{"compound": "Ca2AgGa5", "space_group": "P21/m", "method": "MS-B86bl", "density of states within about 0.4 eV of the Fermi level [states/eV per atom]": 0.298}
{"compound": "Ge6SiC", "space_group": "R3m", "system": "Va_{Si}^{×} center, calculated in a cell of 32 atoms", "method": "LDA", "density of states within about 0.4 eV of the Fermi level [states/eV per atom]": 0.150}
{"compound": "Sc4BiAs2", "space_group": "P21/m", "system": "Va_{Sc}^{×} center (8-fold site), calculated in a cell of 28 atoms", "method": "v2-sregTM", "density of states within about 0.4 eV of the Fermi level [states/eV per atom]": 0.652}
{"compound": "Y3NiIn5", "space_group": "P31m", "method": "HSE06", "density of states within about 0.4 eV of the Fermi level [states/eV per atom]": 0.284}
{"compound": "V4Mo5", "space_group": "C2/m", "method": "vdW-DF2", "density of states within about 0.4 eV of the Fermi level [states/eV per atom]": 0.800}
{"compound": "Pd5HgSe", "space_group": "P4/mmm", "system": "Pd_{i}^{×} center, calculated in a cell of 28 atoms", "method": "HSEsol", "density of states within about 0.4 eV of the Fermi level [states/eV per atom]": 0.340}
{"compound": "Mo3Cr", "space_group": "Pm-3n", "system": "neutral Mo-on-Cr antisite, 32-atom cell", "method": "r²SCAN+SOC", "density of states within about 0.4 eV of the Fermi level [states/eV per atom]": 0.662}
{"compound": "Y2AgCu4Ga3", "space_group": "P-4m2", "method": "BEEF-vdW", "density of states within about 0.4 eV of the Fermi level [states/eV per atom]": 0.551}